DFT results

We ran DFT-PBE on AlNO₄ in P3₂21, #154 (remark: doubtful) and found that its directionally averaged hole effective mass (harmonic mean) is 6.503 m_e.
When CsTlFBr in P4mm, #99 is calculated with PBE+rVV10L (remark: doubtful), the directionally averaged hole effective mass (harmonic mean) is 0.634 m_e.
When Cu2PbO2 in C2/c is calculated with SCAN (remark: doubtful), the directionally averaged hole effective mass (harmonic mean) is 1.721 m_e.
We ran r²SCAN+rVV10 on Ca2TiSnO6 in P4/mmm and found that its directionally averaged hole effective mass (harmonic mean) is 1.171 m_e.
When NbVO5 in Cm (at 16 GPa) is calculated with DFT-PBE, the directionally averaged hole effective mass (harmonic mean) is 1.825 m_e.
We ran DFT-PBEsol on InAlN₂ in P3m1, #156 and found that its directionally averaged hole effective mass (harmonic mean) is 0.401 m_e.
When AlB₅N₆ in Amm2, #38 (pressure: 1.5 GPa) is calculated with DFT (LDA) (remark: doubtful), the directionally averaged hole effective mass (harmonic mean) is 1.130 m_e.
When a sheet of PbSnO2 (+0.8% biaxial strain in its plane) is calculated with GLLB-SC, the directionally averaged hole effective mass (harmonic mean) is 4.435 m_e.